Computed values

[harmonic transition-state theory on r2SCAN+rVV10//rev-vdW-DF2] bond-breaking step RuO₄* → RuO₃* + oxygen adatom on ruthenium (0001) with a preadsorbed CH₃ density of 5.9 nm⁻², supercell area of 1.02 nm² (remark: the same calculation in rev-vdW-DF2 missed its lab check on clean surfaces' barriers; any barrier to entering the layer is left out; may be too fast, as any rise to the separated fragments isn't counted): log10 of the reactive sticking coefficient at 300 °C, neglecting site blocking by the layer = 0.0
[harmonic transition-state theory on RPBE//rev-vdW-DF2] dissociation of adsorbed HCHO into adsorbed CH₂ and O on F-precovered Mo(110) (10.7 F atoms per nm²), supercell area of 1.12 nm² (remark: the layer has a lower arrangement that the search missed; the layer rearranges into a higher form than its reference, and a lower one may exist; any barrier to entering the layer is left out): log10 of the reactive sticking coefficient at 300 °C, neglecting site blocking by the layer = 0.0
[harmonic transition-state theory on optB88-vdW//rev-vdW-DF2] bond-breaking step NH₃* → NH₂* + hydrogen adatom on iridium (111) with a preadsorbed PF₃ density of 2.9 nm⁻², supercell area of 1.03 nm² (remark: the same calculation in rev-vdW-DF2 missed its lab check on clean surfaces' barriers; any barrier to entering the layer is left out): log10 of the reactive sticking coefficient at 300 °C, neglecting site blocking by the layer = -2.5
[harmonic transition-state theory on rev-vdW-DF2] bond-breaking step RhH(PF₃)₄* → Rh(PF₃)₄* + hydrogen adatom on rhodium (111) with a preadsorbed NH density of 5.7 nm⁻², supercell area of 1.57 nm² (remark: this method missed its lab check on clean surfaces' barriers; any barrier to entering the layer is left out; may be too fast, as any rise to the separated fragments isn't counted): log10 of the reactive sticking coefficient at 300 °C, neglecting site blocking by the layer = 0.0